Calculated properties

Compound; Case; Functional; Beryllium vacancy energy E_vac with the random-phase approximation (RPA) correction [eV]
chalcopyrite-type BeP2Si; neutral beryllium vacancy (VBe); r2SCAN with the RPA's correction; 4.24